* indium gallium oxide (amorphous, 1 In per 2 Ga), O atom (bonded to 2 In and 1 Ga at 1.85 to 2.07 Å), no defects, quench #3: HSE06 on r²SCAN geometries (remark: such values missed their lab check; a learned potential made the glass) ¹⁷O quadrupolar coupling constant C_Q 4.70 MHz
* dissociative electron capture by gaseous C₂F₅CH=CH₂ to yield CF₃CFCHCH₂ and F⁻, parent molecule: 3,3,4,4,4-pentafluoro-1-butene: CCSD(T)//ωB97X-D3(BJ) (remark: not checked against measurements) E_th (thermochemical, 0 K) 1.12 eV
* amorphous In-Zn oxide (In:Zn = 1:2), O atom (bonded to 1 In and 3 Zn; 2.93 Å from the defect) at an O vacancy (charge +2; the missing O was bonded to 1 In and 3 Zn; nearest metals Zn at 2.0 Å, Zn at 2.1 Å, Zn at 2.5 Å, In at 2.8 Å and In at 2.9 Å): HSE06 on r²SCAN geometries (remark: such values missed their lab check; a learned potential made the glass; includes a lasting rearrangement of the glass) ¹⁷O quadrupolar coupling constant C_Q -2.55 MHz
* baddeleyite (zirconia), Hf_Zr-La_Zr, charge 0, spin 1/2, about C1 symmetry, nucleus: O with 1 O at 2.11 Å, 3 Zr at 2.21 to 2.25 Å and 1 Hf at 2.50 Å, 2.11 Å from the atom with the most spin: HSE (remark: a lower, rearranged state exists) isotropic ¹⁷O hyperfine constant A_iso -74.4 MHz, A_dip(¹⁷O) (A∥ = A_iso + 2A_dip) -76.2 MHz, nuclear quadrupole coupling constant of ¹⁷O -7.48 MHz, η 0.04, spin density integrated over the atom's Voronoi cell 0.471 electrons, net s-electron spin within the atom's projector augmented-wave sphere 0.012 electrons
* cubic ordered Ga₀.₂₅Al₀.₇₅P [P4̄3m, No. 215], As_Ga center, atomically ordered alloy: HSE (+2/+1) thermodynamic transition level above the valence band edge 0.89 eV, (+2/+1) thermodynamic transition level below the conduction band edge 1.41 eV, (+1/0) thermodynamic transition level above the valence band edge 1.33 eV, (+1/0) thermodynamic transition level below the conduction band edge 0.97 eV
* rhombohedral lanthanum aluminate, Cu_Al center: r²SCAN (remark: this charge state isn't settled) shortest Cu–O bond length, q = +2 1.90 angstrom, magnitude of the Cu displacement from its lattice site for defect charge +2 0.00 angstrom, shortest Cu–O bond length, q = +1 1.88 angstrom, magnitude of the Cu displacement from its lattice site for defect charge +1 0.00 angstrom, shortest Cu–O bond length, q = 0 1.95 angstrom, magnitude of the Cu displacement from its lattice site for defect charge 0 0.00 angstrom
* indium zinc oxide (amorphous, 2 In per 1 Zn), O atom (bonded to 3 In; to 3 In and 1 Zn without the defect; 2.62 Å from the defect) at an O vacancy (charge 0; the missing O was bonded to 4 In; nearest metals In at 1.4 Å, In at 2.0 Å, In at 2.4 Å, In at 2.8 Å and Zn at 3.7 Å): HSE06 on r²SCAN geometries (remark: such values missed their lab check; a learned potential made the glass) ¹⁷O quadrupolar coupling constant C_Q 4.71 MHz
* bare Cu₂O(111) surface, N atom (in C8H21N2Si; bonded to H, C and Si, and to Cu of the surface) of reacted SiH2(NHtBu)2 (split into C8H21N2Si (on Cu and O) and OH (with O from the slab, with no bond to the surface)), surface coverage 0.81 nm⁻²: PBEsol ΔSCF on r²SCAN+rVV10 geometries (remark: its lab check passed, but had no case like this; another termination may be more stable; the surface is metastable, as it has a lower form; includes a rearrangement of the slab; other products may be lower) N 1s BE (vs. E_vac of the adsorbate-free surface, one-point calibration to experiment) 404.59 eV